Calculated properties

1. monoclinic hafnium oxide in P2₁/c, point defect Pd_Hf, charge +1, spin 1/2, about C1 symmetry, nucleus: Pd with 6 O at 1.94 to 2.11 Å, part of the defect, 2.01 Å from the atom with the most spin: PBEsol on HSE06 geometries net spin on the atom (in its Voronoi cell) 0.137 electrons
2. 4H-SiC in P63mc, As on Si's site next to Cl on C's site, 4H polytype, charge -1, spin 1/2, on the hexagonal site of C and the hexagonal site of Si, about C1 symmetry, nucleus: Si with 4 C at 1.88 to 1.89 Å, 2.67 Å from the atom with the most spin: DD-PBE0 on HSE06 geometries net spin on the atom (in its Voronoi cell) 0.057 electrons
3. ordered Hf₀.₅Zr₀.₅O₂ in Pc, nearest-neighbor Y_Zr–La_Zr pair, polar orthorhombic phase, Hf and Zr in alternate (001) planes, charge -1, spin 1/2, about C1 symmetry, nucleus: Hf with 7 O at 2.03 to 2.26 Å, 2.06 Å from the atom with the most spin: DD-PBE0 on HSE06 geometries (remark: this charge is never the stable one) net spin on the atom (in its Voronoi cell) -0.012 electrons